Within LDA (VWN), HfFe₂In (space group P4/mmm) is found to have a DOS near EF (about ±0.2 eV) of 1.137 states/eV per atom, a Fermi-surface average of vF of 1.660 10⁵ m/s, a spin polarization near the Fermi level of -73.37 % and a maximum spin magnetic moment on a single atom of 0.563 μ_B.

rock-salt ZrN (space group Fm-3m) was studied in DFT-r2SCAN, where its ρ equals 7.238 g cm⁻³, its average nearest-neighbor distance equals 2.294 angstrom, its a-axis length equals 4.588 angstrom and its avg. NN distance at the Zr site (6 neighbors) equals 2.294 angstrom. Experimentally, it has a density of 7.3 g/cm³ (B1, X-ray) and a = 4.567 Å (NaCl type).

Within MACE-MPA-0 (machine-learned potential), AgCu (space group P2₁/m) is found to have an E_form of 0.08 eV per atom.

Within r2SCAN+D3(BJ), rhenium hexafluoride (space group R3̄) (using the MnF₆ cell parameters) is found to have a theoretical energy band gap of 0.00 eV.

MnPd₅Si (space group P4/mmm) was studied in DFT-PBEsol, where its lowest q = 0 optical phonon frequency ν_opt (minus sign if imaginary) equals 94.91 cm^-1.

Within DFT-r2SCAN, FeNiMn₂O₆ (space group R3) (using the FeNiTi₂O₆ cell parameters) is found to have a DOS near EF (about ±0.2 eV) of 0.290 states/eV per atom, a spin polarization near the Fermi level of 4.46 % and a maximum spin magnetic moment on a single atom of 3.795 μ_B.

Within DFT-PBEsol, La₂Li₃AlSn₄ (space group P4̄m2) is found to have a DOS near EF (about ±0.2 eV) of 0.139 states/eV per atom.

Within DFT-r2SCAN, BaCaZn₂Sn₂ (space group Imm2) (at p = 4 GPa) is found to have an a-axis length of 4.566 angstrom, a b lattice parameter of 17.55 angstrom, a unit-cell edge length c of 7.880 angstrom, a ρ of 5.738 g cm⁻³, an average nearest-neighbor distance of 2.863 angstrom and a minimum distance from Ba to its nearest neighbors of 3.408 angstrom.

NbSnS₄ (space group C2/m) was studied in rev-vdW-DF2, where its E_form equals -0.79 eV per atom.

MnCo3Ni12 (space group P4/mmm) was studied in PET-OMat-S (machine-learned potential), where its elastic stiffness coefficient c44 equals 130.4 GPa, its isotropic Poisson ratio (VRH) equals 0.286, its longitudinal wave velocity of the polycrystalline aggregate equals 5.899 km/s, its transverse sound velocity vt of the polycrystalline aggregate equals 3.231 km/s and its Debye temperature from elastic constants equals 483.4 K.

Within r2SCAN0, C₁₄H₁₀Br₄FeS₉ (space group P1̄) (at p = 4 GPa) is found to have a net spin moment of 0.13 μB per atom.

IrSbP (space group P21/c) (+1.6% biaxial strain in the (001) plane, other dimensions held) was studied in DFT-HSE06, where its average nearest-neighbor distance equals 2.433 angstrom, its minimum distance from Ir to its nearest neighbors equals 2.365 angstrom and its maximum first-shell Ir–neighbour separation r_max equals 2.840 angstrom.

Within DFT-PBEsol, BaSrGa4O8 (space group P1) is found to have an E_form of -2.30 eV per atom.

Y8C2BiPb3 (space group Amm2) (+0.8% biaxial strain in the (001) plane) was studied in DFT-r2SCAN, where its theoretical energy band gap equals 0.00 eV.

ZrRuCoGa (space group F4̄3m) was studied in DFT (LDA), where its DOS near EF (about ±0.2 eV) equals 0.156 states/eV per atom and its Fermi-surface average of vF equals 3.527 10⁵ m/s.

Within rev-vdW-DF2, PSeF3 (space group Pmn21) (at 8 GPa) is found to have a theoretical energy band gap of 3.00 eV.